{"compound": "SiHCl₂* on Si-terminated tetragonal MoSi₂(112) precovered with 16.9 Si*/nm²", "system": "slab area 1.24 × 10⁻¹⁴ cm² per cell", "method": "r2SCAN+rVV10//rev-vdW-DF2", "remark": "the same calculation in rev-vdW-DF2 missed its lab check on clean surfaces; the surface itself rearranges; the layer rearranges into a lower form than its reference; the layer has a lower arrangement that the search missed", "formation energy (against HCl(g), SiH4(g) and H2(g)) [eV]": -2.79}
{"compound": "a-In–Ga–Zn–O with cation ratio In:Ga:Zn = 1:1:2", "system": "O atom (bonded to 2 In and 2 Zn; 3.07 Å from the defect) at an O vacancy holding one H (charge +1; as H on metal; the missing O was bonded to 2 In and 2 Zn; nearest metals Zn at 1.9 Å, In at 2.1 Å, In at 2.5 Å, Zn at 3.0 Å and Ga at 3.4 Å)", "method": "DFT-r2SCAN", "remark": "not checked against measurements; a learned potential made the glass; without the cell's charged background, about 0.2 eV higher per unit of positive charge; with the core hole its sign may differ", "initial-state O 1s binding-energy shift (relative to its element's mean in the defect-free film) [eV]": 0.16, "initial-state O 1s binding-energy shift (relative to the same atom without the defect) [eV]": 0.10}
{"compound": "pair of neutral Rb and Pt atoms in vacuum", "system": "lowest state found, E(AB) − E(A) − E(B)", "method": "scalar-relativistic CCSD(T)", "remark": "not checked against measurements; lacks spin-orbit coupling, which matters here", "interaction energy (1.1 Å apart) [eV]": 147.2, "interaction energy (1.2 Å apart) [eV]": 92.59, "interaction energy (1.3 Å apart) [eV]": 58.38, "interaction energy (1.4 Å apart) [eV]": 36.52, "interaction energy (1.5 Å apart) [eV]": 22.42, "interaction energy (1.6 Å apart) [eV]": 13.32}
{"compound": "gaseous AsHPh", "system": "name: hydrido(phenyl)arsenic", "method": "ωB97X-D3(BJ)", "As-H distance (center to ligand) [Å]": 1.524, "As-C distance (center to ligand) [Å]": 1.916, "C-As-H angle [degrees]": 95}
{"compound": "bare Cu(111) versus amorphous SiO2 with 4.1 OH per nm²", "system": "initial uptake of WCl5 with no inhibitor, precursor at 10 Pa", "method": "transition-state theory on optB88-vdW//r2SCAN+rVV10 (no better than guessing on published processes)", "remark": "r2SCAN+rVV10 missed its lab check on sticking probabilities; first steps on ideal surfaces, not a film's selectivity; one patch of a glass that a learned potential made; the slab has a lower form; this approach missed its lab check on selectivity; uptake on Cu(111) may be too high", "log10 of the uptake rate on Cu(111) over that on SiO2 (250 °C)": 0.1}
{"compound": "pair of neutral Na and Kr atoms in vacuum", "system": "lowest electronic state found, positive when Kr carries the partial positive charge", "method": "scalar-relativistic r2SCAN", "dipole moment (0.5 Å apart) [D]": 3.21, "dipole moment (0.6 Å apart) [D]": 2.24, "dipole moment (0.7 Å apart) [D]": 1.99, "dipole moment (0.8 Å apart) [D]": 2.53, "dipole moment (0.9 Å apart) [D]": 2.52, "dipole moment (1 Å apart) [D]": 2.40}
{"compound": "InGaZnO₄ in the amorphous phase", "system": "O atom (bonded to 2 In and 2 Zn; 2.82 Å from the defect) at an O vacancy holding one H (charge +1; as H on metal; the missing O was bonded to 3 In and 1 Ga; nearest metals In at 2.1 Å, In at 2.2 Å, Ga at 2.3 Å, In at 2.3 Å and Ga at 3.3 Å)", "method": "HSE06 on r2SCAN geometries", "remark": "such values missed their lab check; a learned potential made the glass", "quadrupole coupling C_Q of ¹⁷O [MHz]": 2.80}
{"compound": "bare Ru(0001) surface", "system": "reaction Hf(NMe2)4 → C8H23HfN4* + H* (by C-H scission; Hf(NMe2)4 = tetrakis(dimethylamido)hafnium) at a full inhibitor layer of trimethoxy(propyl)silane (bound by Si(nPr)(OMe)3 → SiC6H15O3* + ½ H2; 1.9 per nm²), less one molecule per cell,, 1.57 nm² of surface per supercell", "method": "r2SCAN+rVV10", "remark": "an unconfirmed saddle", "reacting C-H distance at the transition state [Å]": 1.48, "reacting H-Ru distance at the transition state [Å]": 1.67, "reacting C-Ru distance at the transition state [Å]": 2.24}
{"compound": "TiN(111) covered by 2/3 ML O + 1/3 ML OH, both on the N sites that continue the bulk lattice", "system": "adsorbed product of the step O-H* + SiMe3(NMe2) → O-SiMe3* + HNMe2, surface coverage 1.08 nm⁻²", "method": "r2SCAN on r2SCAN+rVV10 geometries", "remark": "an idealized termination; the product may have lower forms", "work function with the adsorbate [eV]": 3.64}
{"compound": "free-standing brookite TiO₂ nanosheet with (111) faces and 5 cation layers", "system": "indices based on a 9.2 × 5.4 × 5.1 Å unit cell, bare surfaces", "method": "one-shot HSE06 on r2SCAN+rVV10 orbitals and geometries", "remark": "not checked against measurements; the k-mesh can miss a band edge", "ionisation energy (mean of both faces) [eV]": 8.30}
{"compound": "hafnon (HfSiO₄)", "system": "La atom occupying a Hf lattice site (LaHf), ground-state structure at each charge state q", "method": "DFT-HSE06", "remark": "not checked against measurements", "relaxation volume (charge -1, Fermi level at the valence band top) [Å³]": 18.0, "relaxation volume (charge -1, Fermi level at the conduction band bottom) [Å³]": 14.1, "slope of the formation energy with tensile biaxial strain in the (001) plane (charge -1, Fermi level at the valence band top) [meV/%]": -351, "slope of the formation energy with tensile strain under uniaxial stress along [100] (charge -1, Fermi level at the valence band top) [meV/%]": -167}
{"compound": "surface reaction CH₃CH(CH₃)NC(CH₃)NC(CH)CH₃_ads → CH₃CH(CH₃)NC(CH₃)N_ads + CH₃CCH_ads at the Co/Si-terminated (100) surface of CoSi", "method": "rev-vdW-DF2", "C-N distance in the transition state (breaking bond) [Å]": 2.15, "magnitude of the transition state's imaginary frequency (rigid slab) [cm-1]": 295, "net Bader charge on the adsorbate in the transition state [e]": -1.74, "zero-point correction to the forward barrier [eV]": -0.08}